Q: What does r2SCAN on HSE06 geometries give for the (V_N–Si_B) defect complex in hexagonal BN (at the measured lattice, charge -1, spin 1/2, about C2 symmetry, nucleus: B with 3 N at 1.42 to 1.44 Å, 2.68 Å from the atom with the most spin, mean of 2 alike) (remark: in a test radical the isotropic part was over 25% off the all-electron value)?
A: The isotropic component of the boron-11 hyperfine interaction is 2.40 MHz and the axial part b of the boron-11 hyperfine tensor (where A∥ = a + 2b) is 1.03 MHz.